| Crystal | Symmetry | Case | Functional | Remark | Result |
|---|---|---|---|---|---|
| ZrTeS₄ | P2/m, No. 10 | applied [100]–[010] shear of +3.6% | rVV10 | without LO-TO splitting | ω_max(Γ) 302 cm^-1 |
| Cs₂K₂ZnP₂ | R3̄m, No. 166 | under biaxial strain of +1.5% in the (112̄0) plane, other dimensions fixed | HSEsol | - | computed electronic band gap 1.4 eV |